{"formula": "Ba3Ga4Ge2", "sg": "#12", "xc": "DFT (r2SCAN)", "permittivity at 633 nm (ε1)": 5.4, "permittivity at 633 nm (ε2)": 17}
{"formula": "Hf2Ru5SiB2", "sg": "P4/mbm", "xc": "DFT (r2SCAN)", "permittivity at 633 nm (ε1)": 13, "permittivity at 633 nm (ε2)": 18}
{"formula": "Sc3NS2", "sg": "#164", "xc": "DFT (r2SCAN)", "permittivity at 633 nm (ε1)": -1.6, "permittivity at 633 nm (ε2)": 2.0}
{"formula": "Pd5AlSb", "sg": "#123", "xc": "DFT (r2SCAN)", "permittivity at 633 nm (ε1)": -7.7, "permittivity at 633 nm (ε2)": 16}
{"formula": "Pt2FeAl", "sg": "P4/mmm", "xc": "DFT (r2SCAN)", "permittivity at 633 nm (ε1)": -5.3, "permittivity at 633 nm (ε2)": 24}
{"formula": "BaRh3As2", "sg": "#12", "xc": "DFT (r2SCAN)", "permittivity at 633 nm (ε1)": -3.0, "permittivity at 633 nm (ε2)": 16}
{"formula": "NdRhSn", "sg": "P-62m", "xc": "DFT (r2SCAN)", "permittivity at 633 nm (ε1)": 10, "permittivity at 633 nm (ε2)": 19}
{"formula": "Ca3RhC4", "sg": "#12", "xc": "DFT (r2SCAN)", "permittivity at 633 nm (ε1)": 5.7, "permittivity at 633 nm (ε2)": 5.1}
{"formula": "Ba3Zn2Bi4", "sg": "#12", "xc": "r²SCAN+rVV10", "permittivity at 633 nm (ε1)": 18, "permittivity at 633 nm (ε2)": 15}
{"formula": "NiPd2Te4", "sg": "#12", "xc": "DFT (r2SCAN)", "permittivity at 633 nm (ε1)": -12, "permittivity at 633 nm (ε2)": 16}
{"formula": "LaPtZn3", "sg": "#63", "xc": "DFT (r2SCAN)", "permittivity at 633 nm (ε1)": -9.3, "permittivity at 633 nm (ε2)": 20}
{"formula": "tetragonal CeC2", "sg": "I4/mmm", "xc": "DFT (r2SCAN)", "permittivity at 633 nm (ε1)": -5.0, "permittivity at 633 nm (ε2)": 7.6}
{"formula": "Zr5Fe4Zn", "sg": "#123", "xc": "DFT (r2SCAN)", "permittivity at 633 nm (ε1)": 2.5, "permittivity at 633 nm (ε2)": 22}
{"formula": "ScZrGa4", "sg": "Imm2", "xc": "DFT (r2SCAN)", "permittivity at 633 nm (ε1)": 4.5, "permittivity at 633 nm (ε2)": 23}
{"formula": "Sc2CoZnC", "sg": "#123", "xc": "DFT (r2SCAN)", "permittivity at 633 nm (ε1)": 4.2, "permittivity at 633 nm (ε2)": 12}
{"formula": "Li3Cu2Ge2", "sg": "#166", "xc": "DFT (r2SCAN)", "permittivity at 633 nm (ε1)": -8.0, "permittivity at 633 nm (ε2)": 8.3}